Calculations on C13H6F3I2N (space group P212121, orthorhombic) (at 2 GPa) with rVV10 yield an average electron effective mass of 3.62 m₀.
Calculations on BaLi2GeS4 (space group I-42m, tetragonal) with DFT-PBEsol yield an average electron effective mass of 0.42 m₀.